Calculated properties

ordered InAs0.25Sb0.75 (space group No. 7) by HSE06 hybrid DFT (remark: doubtful: it includes the strain energy of another functional's geometry) => energy relative to the I-42m ordering 2.365 meV per atom